{"compound": "S₆TaTe₂W₃", "space_group": "P3m1, No. 156", "system": "Sb_Te (9-fold site), substitution level 1/6", "method": "r2SCAN+D3(BJ)", "substitution energy [eV]": 0.16}
{"compound": "Li7Sn2", "space_group": "Cmmm", "system": "In substituting for Sn (next to 14 Li), 1 in 8", "method": "DFT-PBEsol", "substitution energy [eV]": 0.90}
{"compound": "C₅Ta₄Zr", "space_group": "R3̄m, No. 166", "system": "Cl_C (site 2 of 3), substitution level 1/20", "method": "DFT-PBEsol", "substitution energy [eV]": 2.08}
{"compound": "AlTi", "space_group": "P6̄m2, No. 187", "system": "W_Ti, substitution level 1/18", "method": "DFT-r2SCAN", "remark": "doubtful: it includes the strain energy of another functional's geometry", "substitution energy [eV]": 0.12}
{"compound": "GeSn", "space_group": "Imm2, No. 44", "system": "As_Ge (site 3 of 5), substitution level 1/15", "method": "DFT-PBE", "remark": "doubtful: it relaxed to a cell whose proportions differ from the given one's by over 8%", "substitution energy [eV]": 0.11}
{"compound": "IrWO5", "space_group": "Amm2", "system": "Nb substituting for W, 1 in 4", "method": "DFT-PBE", "remark": "doubtful", "substitution energy [eV]": -1.90}
{"compound": "O₁₀Ta₃V", "space_group": "Amm2, No. 38", "system": "Hf_Ta (site 3 of 3), substitution level 1/9", "method": "DFT-PBEsol", "substitution energy [eV]": 0.60}
{"compound": "Al₂In₃P₅", "space_group": "Cm, No. 8", "system": "Ge_P (site 4 of 5), substitution level 1/15", "method": "DFT-PBE", "substitution energy [eV]": 1.68}
{"compound": "GeSb2Te4", "space_group": "R3m", "system": "S substituting for Te (next to 3 Sb), 1 in 16", "method": "DFT-r2SCAN", "substitution energy [eV]": -0.01}
{"compound": "Mg₅Pb", "space_group": "P6̄2m, No. 189", "system": "In_Mg (next to 10 Mg and 2 Pb), substitution level 1/30", "method": "DFT-PBEsol", "remark": "doubtful", "substitution energy [eV]": -0.19}
{"compound": "Se₄SnTa", "space_group": "P3̄m1, No. 164", "system": "I_Se (next to 3 Sn), substitution level 1/16", "method": "PET-OMAD-S (machine-learned potential)", "remark": "doubtful: it includes the strain energy of another functional's geometry", "substitution energy [eV]": 0.01}
{"compound": "Al₂Ga₃InSb₆", "space_group": "P31m, No. 157", "system": "Pb_Ga, substitution level 1/9", "method": "MACE-MPA-0 (machine-learned potential)", "substitution energy [eV]": 0.76}
{"compound": "TaMoS4", "space_group": "P-6m2", "system": "Nb substituting for Mo, 1 in 4", "method": "PBE+D3(BJ)", "substitution energy [eV]": -0.60}
{"compound": "N₃NbZr₂", "space_group": "P3̄m1, No. 164", "system": "S_N (next to 6 Zr), substitution level 1/12", "method": "PET-MAD-S 1.6 (machine-learned potential)", "substitution energy [eV]": 2.14}
{"compound": "fcc Pd", "system": "Pt_Pd, substitution level 1/27", "method": "DFT-PBEsol", "remark": "doubtful: it includes the strain energy of another functional's geometry", "substitution energy [eV]": -0.08}
{"compound": "In5Ga2AlSb8", "space_group": "Amm2", "system": "Si substituting for Ga, 1 in 4", "method": "PBE+D3", "remark": "doubtful: it includes the strain energy of another functional's geometry", "substitution energy [eV]": 1.11}
{"compound": "Al₂O₈SnZn₃", "space_group": "Cm, No. 8", "system": "Si_Al (site 2 of 2), substitution level 1/4", "method": "r2SCAN+SOC", "remark": "doubtful: it includes the strain energy of another functional's geometry", "substitution energy [eV]": 2.86}
{"compound": "beta-BiI", "system": "Sn_Bi (3-fold site), substitution level 1/12", "method": "r2SCAN+rVV10", "remark": "doubtful: it includes the strain energy of another functional's geometry", "substitution energy [eV]": 0.84}
{"compound": "Ag3In2Sn", "space_group": "P4/mmm", "system": "Cd substituting for In, 1 in 8", "method": "DFT-PBEsol", "remark": "doubtful", "substitution energy [eV]": -0.18}
{"compound": "Al₇As₆P", "space_group": "Cm, No. 8", "system": "Ge_Al (site 1 of 4), substitution level 1/14", "method": "DFT-r2SCAN", "remark": "doubtful: it includes the strain energy of another functional's geometry", "substitution energy [eV]": 2.10}
{"compound": "Co₄NiSi₁₀", "space_group": "P1̄, No. 2", "system": "Au_Co (site 2 of 2), substitution level 1/8", "method": "DFT-PBEsol", "remark": "doubtful: it includes the strain energy of another functional's geometry", "substitution energy [eV]": 2.22}
{"compound": "AlGaIn₂N₄", "space_group": "P2₁, No. 4", "system": "Zn_Ga, substitution level 1/4", "method": "DFT-PBEsol", "substitution energy [eV]": 2.34}
{"compound": "N₅Sc₄Y", "space_group": "R3̄m, No. 166", "system": "O_N (site 1 of 3), substitution level 1/15", "method": "SevenNet-l3i5 (machine-learned potential)", "substitution energy [eV]": -3.20}
{"compound": "Al₃As₂P", "space_group": "Imm2, No. 44", "system": "Te_As, substitution level 1/10", "method": "DFT-PBE", "substitution energy [eV]": 1.20}